Calculations on Nb on Zr's site next to a vacancy of O in monoclinic ZrO2 in P21/c (charge 0, spin 1/2, on the O site with 4 Zr at a mean 2.21 Å, about C1 symmetry, nucleus: Zr with 6 O at 2.04 to 2.25 Å, 3.46 Å from the atom with the most spin) with DD-PBE0 on HSE06 geometries (remark: hardly checked against measurements for such a metal; the isotropic part is numerically unsure by about 3 MHz; the isotropic part lacks core polarization) yield an a_iso(⁹¹Zr) of 6.95 MHz.

Calculations on F on O's site next to Zr on Hf's site in monoclinic HfO2 in P21/c (charge 0, spin 1/2, on the O site with 3 Hf at a mean 2.08 Å, about C1 symmetry, nucleus: Zr with 6 O at 2.13 to 2.27 Å and 1 F at 2.22 Å, part of the defect and with the most spin) with DFT-HSE06 (remark: hardly checked against measurements for such a metal; much of the isotropic part may be the PAW potential's error; the isotropic part is numerically unsure by about 3 MHz; the orbital term is left out, and may be large; the isotropic part lacks core polarization) yield an a_iso(⁹¹Zr) of 108 MHz.

Calculations on zirconium on the silicon site complexed with interstitial sodium in alpha-quartz SiO2 (charge 0, spin 1/2, about C1 symmetry, nucleus: Zr with 4 O at 1.97 to 2.06 Å, part of the defect and with the most spin) with DD-PBE0 on HSE06 geometries (remark: hardly checked against measurements for such a metal; this charge is never the stable one; much of the isotropic part may be the PAW potential's error; the isotropic part is numerically unsure by about 3 MHz; the orbital term is left out, and may be large; the isotropic part lacks core polarization) yield an a_iso(⁹¹Zr) of -117 MHz.

With DFT-HSE06, we obtain for germanium on the yttrium site complexed with zirconium on the yttrium site in C-type Y2O3 (charge +1, spin 1/2, on the Y site with 6 O at a mean 2.28 Å and the Y site with 6 O at a mean 2.28 Å, about C1 symmetry, nucleus: Zr with 6 O at 2.00 to 2.21 Å, part of the defect, 3.87 Å from the atom with the most spin) (remark: this charge is never the stable one; the isotropic part is numerically unsure by about 3 MHz; the isotropic part lacks core polarization) an a_iso(⁹¹Zr) of 1.46 MHz.

Calculations on silicon on the hafnium site complexed with interstitial oxygen in ordered Hf0.5Zr0.5O2 in Pc (polar orthorhombic phase, Hf and Zr in alternate (001) planes, charge -1, spin 1/2, about C1 symmetry, nucleus: Zr with 8 O at 2.13 to 2.45 Å, 2.29 Å from the atom with the most spin) with r²SCAN on HSE06 geometries (remark: this charge is never the stable one; the isotropic part is numerically unsure by about 3 MHz; the isotropic part lacks core polarization; in a test radical the isotropic part was over 25% off the all-electron value) yield an a_iso(⁹¹Zr) of 9.03 MHz.

Calculations on Al on Si's site next to a vacancy of O in ZrSiO4 in I41/amd (charge +2, spin 1/2, about C1 symmetry, nucleus: Zr with 8 O at 2.11 to 2.31 Å, 2.18 Å from the atom with the most spin) with DFT-HSE06 (remark: the isotropic part is numerically unsure by about 3 MHz; the isotropic part lacks core polarization) yield an a_iso(⁹¹Zr) of 11.4 MHz.